Calculated properties

DFT-LDA gives RuYSi (space group P4/nmm) (remark: without LO-TO splitting) a highest Γ-point phonon frequency of 358 cm-1. PET-MAD-S 1.6 (machine-learned potential) gives GaIn<sub>4</sub>As<sub>5</sub> (space group I-4) an enthalpy of formation of -0.39 eV atom⁻¹.